Crystal  Space group  Case  Method  Electronic DOS in a window of about ±0.2 eV centered on the Fermi energy [states/eV per atom]  Mean Fermi speed [10⁵ m/s]
L10 AuAg  P4/mmm  -0.5% biaxial strain in the (100) plane  LDA (VWN)  0.249  11.28